First-principles data

When tetragonal RhSn$_{2}$ (No. 140) (+3% equibiaxial strain in (110), other strain components zero) is calculated with r2SCAN meta-GGA (remark: without LO-TO splitting), the ω$_{max}$(Γ) is 191 1/cm.
When CaSb2S3O (Cm) (on the lattice of CaIn2S3O) is calculated with r2SCAN meta-GGA (remark: without LO-TO splitting), the ω$_{max}$(Γ) is 465 1/cm.
When tetragonal Sr$_{2}$IrH$_{5}$ (No. 107) is calculated with vdW-DF-C09 (remark: without LO-TO splitting), the ω$_{max}$(Γ) is 1931 1/cm.
When tetragonal Mg$_{2}$Zr$_{2}$Ag (No. 139) is calculated with DFT (PBEsol) (remark: without LO-TO splitting), the ω$_{max}$(Γ) is 231 1/cm.
We ran PET-MAD-S 1.6 (machine-learned potential) on Ca3MgN (Pm-3m) (remark: without LO-TO splitting) and found that its ω$_{max}$(Γ) is 254 1/cm.
We ran PET-OMat-S (machine-learned potential) on tetragonal NiAl$_{4}$Ga (No. 123) (remark: without LO-TO splitting) and found that its ω$_{max}$(Γ) is 310 1/cm.
When rhombohedral WMoSi$_{3}$C$_{5}$ (No. 160) is calculated with DFT (PBEsol) (remark: without LO-TO splitting), the ω$_{max}$(Γ) is 803 1/cm.
When In2GaAsSb2 (P3m1) (+0.75% biaxial strain in the (0001) plane) is calculated with DFT (PBEsol) (remark: without LO-TO splitting), the ω$_{max}$(Γ) is 209 1/cm.